Calculated properties

formula  space group  case  theory  remark  C44 [GPa]  Poisson's ratio (Voigt–Reuss–Hill average)  polycrystalline longitudinal sound velocity [km/s]  isotropic aggregate VS [km/s]  Debye temperature from elastic constants [K]  measured
GaSb  P6₃mc, #186  on the lattice of InSb  GGA-PBE  doubtful  17.91  0.047  3.104  2.140  209.8  unstrained GaSb (F-43m): longitudinal speed of sound = 4.3 km/s, transverse speed of sound = 2.52 km/s, Debye temperature = 266 K; unstrained GaSb (zincblende, F-43m): Poisson's ratio = 0.31